Simulation summary

compound	space group	case	functional	remark	result
GeSi3	P-4m2	Ce replacing Ge, an ordered alloy	r²SCAN with HSE06 band edges	less sure for a partly filled d or f shell; a charge may not be stable; this method missed its lab check	transition level ε(+1/0) measured from the VBM 0.47 eV; transition level ε(+1/0) measured down from the CBM 0.45 eV; transition level ε(0/-1) measured from the VBM 0.55 eV; transition level ε(0/-1) measured down from the CBM 0.37 eV
reaction Ru(cymene)(chd)* → Ru(cymene)* + chd* on Ru(10-15) precovered with 5.9 CO per nm²	-	1.69 nm² cell, chd: 1,3-cyclohexadiene, cymene: p-cymene	rev-vdW-DF2	-	transition-state Ru–C bond length for the bond being broken 2.60 Å; modulus of the imaginary harmonic frequency of the transition structure on a rigid slab 61 1/cm; net adsorbate charge at the transition state from Bader analysis 0.01 e; ZPE difference between transition state and initial state 0.02 eV
the reaction Ir(CH2CHCHCH2)(Cp)* → Ir(CH2CHCCH2)(Cp)* + H* on Ir(211) precovered with 5.5 H per nm²	-	1.82 nm² cell	rev-vdW-DF2	-	transition-state C–H bond length for the bond being broken 1.32 Å; modulus of the imaginary harmonic frequency of the transition structure on a rigid slab 366 1/cm; net adsorbate charge at the transition state from Bader analysis 0.28 e; ZPE difference between transition state and initial state -0.15 eV
the reaction Cu(hfac)2(g) + 2 Zn(C2H5)2(g) → Cu(s) + 2 Zn(C2H5)(hfac)(g) + C2H4(g) + C2H6(g)	-	hfac: hexafluoroacetylacetonate	RPBE//rev-vdW-DF2	this method missed its lab check, putting depositions too far uphill	reaction energy (electronic) -2.22 eV; free energy of reaction, ΔGr, at 200 °C and a partial pressure of 1 bar for each gas -2.97 eV; free energy of reaction, ΔGr, at 300 °C and a partial pressure of 1 bar for each gas -3.13 eV; free energy of reaction, ΔGr, at 400 °C and a partial pressure of 1 bar for each gas -3.28 eV